First-principles data

We ran r²SCAN on interstitial He in Y4Sc3S8 (R-3m) and found that its binding energy of one added He atom is -0.42 eV, its volume that one added He atom takes up is 5.4 Å³ and its change of the cell's net moment with one He atom added is 0.00 μB.
When He(i) in Mg2Hf4N (P-3m1, no. 164) is calculated with r²SCAN (remark: in a cell of 21 atoms), the binding energy of one added He atom is -2.00 eV and the volume that one added He atom takes up is 6.4 Å³.
We ran r²SCAN on He(i) in Ti4N5 (C2/m, no. 12) (remark: in a cell of 18 atoms) and found that its binding energy of one added He atom is -1.07 eV and its volume that one added He atom takes up is 2.1 Å³.
We ran r²SCAN on He(i) in Y3TaPd12 (P4/mmm, no. 123) (remark: in a cell of 32 atoms) and found that its binding energy of one added He atom is -3.21 eV and its volume that one added He atom takes up is 7.3 Å³.
We ran r²SCAN on He(i) in Rh2CuGa4 (R3m, no. 160) (remark: in a cell of 21 atoms) and found that its binding energy of one added He atom is -1.13 eV and its volume that one added He atom takes up is 4.4 Å³.
We ran r²SCAN on interstitial He in Y2(CN2)3 (C2/m) and found that its binding energy of one added He atom is -0.06 eV, its volume that one added He atom takes up is 1.6 Å³ and its change of the cell's net moment with one He atom added is 0.00 μB.
When He(i) in CaLu2Rh2GeSi2 (Cmcm, no. 63) is calculated with r²SCAN, the binding energy of one added He atom is -1.28 eV, the volume that one added He atom takes up is 4.6 Å³ and the change of the cell's net moment with one He atom added is 0.00 μB.
We ran r²SCAN on He(i) in NaTi3Ru3AlTe (I-4m2, no. 119) and found that its binding energy of one added He atom is -0.61 eV, its volume that one added He atom takes up is 7.0 Å³ and its change of the cell's net moment with one He atom added is 0.00 μB.
When He(i) in Ni8IrAl8Si2 (R3m, no. 160) is calculated with r²SCAN, the binding energy of one added He atom is -1.51 eV, the volume that one added He atom takes up is 4.3 Å³ and the change of the cell's net moment with one He atom added is 0.00 μB.
We ran r²SCAN on He(i) in Hf3ZnC2 (P63/mmc, no. 194) and found that its binding energy of one added He atom is -1.08 eV, its volume that one added He atom takes up is 3.6 Å³ and its change of the cell's net moment with one He atom added is 0.00 μB.
When interstitial He in Sc2Hf5N8 (I4/mmm) is calculated with r²SCAN (remark: in a cell of 15 atoms), the binding energy of one added He atom is -0.74 eV and the volume that one added He atom takes up is 1.6 Å³.
When He(i) in Si5O4N4 (Pmc21, no. 26) is calculated with PBEsol, the binding energy of one added He atom is -0.26 eV, the volume that one added He atom takes up is 1.8 Å³ and the change of the cell's net moment with one He atom added is 0.00 μB.